* Ir in place of one Cu atom 1.0 Å below the Al-terminated θ-CuAl2(001) surface: r2SCAN+rVV10 on rescaled rev-vdW-DF2 geometries (remark: the same calculation in rev-vdW-DF2 missed its lab check on pure metals) Ir_Cu defect formation energy with chemical potentials from solid Ir and solid Cu -2.06 eV, segregation energy relative to the equivalent site 3.5 Å below the surface (negative if this site is favored) -0.24 eV
* gas-phase reaction CH3CH2I → C2H5 + I: a collision-limit estimate on ωB97M-V//PBE0-D3(BJ) with Lindemann falloff (remark: not checked against measurements) log k upper limit (base 10, k in s⁻¹) at 300 °C and 100 Pa N2 -5.1
* C54 TiSi2 (Fddd), P migration by the vacancy mechanism, path: the lowest for long-range travel along one line, on Si's site, paired with a vacancy of Si: PBEsol (remark: a rival form or path lies close; not checked against measurements) ΔVm (> 0 if the migration barrier rises under compression) 1.6 Å3, biaxial strain sensitivity of the activation energy for migration, (001) plane, tension positive -24 meV/%, strain sensitivity of the diffusion (migration) barrier, ∂Em/∂ε, uniaxial stress along [100], tension positive -35 meV/%
* dissociation of adsorbed MoOCl into MoCl* and O* on Si-terminated Mo5Si3(110): rev-vdW-DF2 (remark: this method puts whole depositions too far uphill) ΔE_rxn (species adsorbed separately) -0.28 eV
* polar orthorhombic (Pca21) HfO2 with Al on 3.12% of the cation sites, Gd on 3.12% of the cation sites and compensating vacancies on 1.56% of the O sites, stress-free, one quasi-random Hf30AlGdO63 cell: LDA (remark: not checked against measurements) average ion-clamped dielectric constant ε∞ 5.05
* diamond cubic Si, In–vacancy complex (In(Si)–V(Si)), charge -2, spin 1/2, about C2h symmetry, nucleus: Si with 4 Si at 2.35 to 2.36 Å, 3.91 Å from the atom with the most spin, mean of 4 alike: HSE06 (remark: the isotropic part lacks core polarization) isotropic hyperfine constant a(²⁹Si) -9.27 MHz, A_dip(²⁹Si) (A∥ = A_iso + 2A_dip) -1.93 MHz
* one Al atom on free-standing monolayer 1T-PtSe2 with one Pt vacancy, where it lands from below: r2SCAN+rVV10 (remark: this method missed its lab check) z − z_mid, with z_mid the mid-plane of the sheet -0.55 Å
* gaseous AlH2(NEtMe2)⁻, singlet, anion of: (ethyldimethylamine)dihydridoaluminium: ωB97X-D3(BJ) charge on the Al atom from Hirshfeld population analysis (HPA) -0.41 e, Hirshfeld charge on each terminal H atom bonded to the central Al -0.26 e, Hirshfeld charge on the ethyldimethylamine ligand -0.07 e